Calculations on RbAsF6 (space group R-3) with r²SCAN yield a vibrational Helmholtz energy A_vib at 50 K of 57 meV atom⁻¹, a vibrational Helmholtz energy A_vib at 100 K of 53 meV atom⁻¹, a vibrational Helmholtz energy A_vib at 200 K of 37 meV atom⁻¹, a vibrational Helmholtz energy A_vib at 298 K of 12 meV atom⁻¹, a vibrational Helmholtz energy A_vib at 600 K of -99 meV atom⁻¹ and a vibrational Helmholtz energy A_vib at 1000 K of -304 meV atom⁻¹.
With r²SCAN+rVV10, we obtain for AgAlP2Se6 (space group C2) a vibrational Helmholtz energy A_vib at 50 K of 34 meV atom⁻¹, a vibrational Helmholtz energy A_vib at 100 K of 29 meV atom⁻¹, a vibrational Helmholtz energy A_vib at 200 K of 8 meV atom⁻¹, a vibrational Helmholtz energy A_vib at 298 K of -23 meV atom⁻¹, a vibrational Helmholtz energy A_vib at 600 K of -162 meV atom⁻¹ and a vibrational Helmholtz energy A_vib at 1000 K of -403 meV atom⁻¹.